First-principles data

We ran r²SCAN shifted to the HSE06 gap on CaGd4O7 [P-1, no. 2] and found that its direct absorption onset at α = 1 μm⁻¹ is 5.51 eV, its computed energy difference ΔE (absorption onset minus band gap) is 0.21 eV, its direct absorption onset at α = 10 μm⁻¹ is 6.01 eV, its direct contribution to the absorption coefficient at 589 nm is 0.00 per μm and its ideal solar cell efficiency η (thickness L = 0.5 μm, direct absorption) is 0.0 %.

We ran r2SCAN meta-GGA on lanthanum yttriate [Imma, no. 74] and found that its incompressibility is 136 GPa.